First-principles data

Compound & Functional & Remark & Result \\
\hline
film of SrTiO₃(100) [Pm3̄m] on LiCoO₂(101̄4) [R3̄m] & r²SCAN+rVV10 with HSE06 band edges & - & hole barrier from SrTiO₃ into LiCoO₂ -0.710 eV; electron barrier from LiCoO₂ into SrTiO₃ -1.63 eV \\
Pmc21 InGaN2(100) [wurtzite (11-20)] on I41/amd BaCu2O2(001), fit 2 & r²SCAN+rVV10 with HSE06 band edges & - & hole barrier from InGaN₂ into BaCu₂O₂ 0.338 eV; electron barrier from BaCu₂O₂ into InGaN₂ -0.652 eV \\
film of SrBi₂Ta₂O₉(100) [Cmc2₁] on MgAl₂O₄(100) [Fd3̄m] & r²SCAN+rVV10 with HSE06 band edges & - & hole barrier from SrBi₂Ta₂O₉ into MgAl₂O₄ 0.111 eV; electron barrier from MgAl₂O₄ into SrBi₂Ta₂O₉ -3.42 eV \\
film of MoO₃(100) [Pnma] on Mg₂Si(111) [Fm3̄m] & r²SCAN+rVV10 with HSE06 band edges & - & hole barrier from MoO₃ into Mg₂Si -2.75 eV; electron barrier from Mg₂Si into MoO₃ -0.0802 eV \\
film of LaBr₃(101̄0) [P6₃/m] on LaCuOSe(100) [P4/nmm] & r²SCAN+rVV10 with HSE06 band edges & - & hole barrier from LaBr₃ into LaCuOSe -2.80 eV; electron barrier from LaCuOSe into LaBr₃ -1.02 eV \\
film of SrSiO₃(101̄) [C2/c] on CuSbS₂(001) [Pnma] & r²SCAN+rVV10 with HSE06 band edges & - & hole barrier from SrSiO₃ into CuSbS₂ -2.84 eV; electron barrier from CuSbS₂ into SrSiO₃ 1.98 eV \\
film of Pr₂O₃(0001) [P3̄m1] on ZnTe(110) [F4̄3m] & r²SCAN+rVV10 with HSE06 band edges & 4f levels left out & hole barrier from Pr₂O₃ into ZnTe -1.83 eV; electron barrier from ZnTe into Pr₂O₃ 1.33 eV \\
F-43m GaN(110) on Cmcm Sr2Ta2O7(010) & r²SCAN+rVV10 with HSE06 band edges & - & hole barrier from GaN into Sr₂Ta₂O₇ 1.51 eV; electron barrier from Sr₂Ta₂O₇ into GaN 0.152 eV \\
film of CdSe(111)A [F4̄3m] on B(101̄1) [R3̄m] & r²SCAN+rVV10 with HSE06 band edges & - & hole barrier from CdSe into B -1.18 eV; electron barrier from B into CdSe -1.84 eV \\
film of GaP(110) [F4̄3m] on Bi₂SiO₅(100) [Cmc2₁], fit 4 & r²SCAN+rVV10 with HSE06 band edges & - & hole barrier from GaP into Bi₂SiO₅ 2.05 eV; electron barrier from Bi₂SiO₅ into GaP 0.528 eV \\
Pbam Ca2SnO4(010) on I41/amd ZrSiO4(100) & r²SCAN+rVV10 with HSE06 band edges & - & hole barrier from Ca₂SnO₄ into ZrSiO₄ 0.147 eV; electron barrier from ZrSiO₄ into Ca₂SnO₄ -1.87 eV \\
film of KTaO₃(100) [Pm3̄m] on InGaN₂(100) [Pmc2₁] [wurtzite (11-20)] & r²SCAN+rVV10 with HSE06 band edges & - & hole barrier from KTaO₃ into InGaN₂ -2.52 eV; electron barrier from InGaN₂ into KTaO₃ -0.689 eV \\
film of GdNbO₄(110) [C2/c] on BiTaO₄(100) [Pnna] & r²SCAN+rVV10 with HSE06 band edges & 4f levels left out & hole barrier from GdNbO₄ into BiTaO₄ 0.150 eV; electron barrier from BiTaO₄ into GdNbO₄ 1.12 eV \\
film of CdCl₂(0001) [R3̄m] on Ta₃N₅(001) [Cmcm] & r²SCAN+rVV10 with HSE06 band edges & - & hole barrier from CdCl₂ into Ta₃N₅ -4.02 eV; electron barrier from Ta₃N₅ into CdCl₂ -1.39 eV \\
film of La₂O₃(0001) [P3̄m1] on PbTe(100) [Fm3̄m] & r²SCAN+rVV10 with HSE06 band edges & - & hole barrier from La₂O₃ into PbTe -2.24 eV; electron barrier from PbTe into La₂O₃ 2.65 eV \\
Fm-3m CaF2(110) on R-3 ZnSnF6(01-12) & r²SCAN+rVV10 with HSE06 band edges & - & hole barrier from CaF₂ into ZnSnF₆ 3.33 eV; electron barrier from ZnSnF₆ into CaF₂ 6.50 eV \\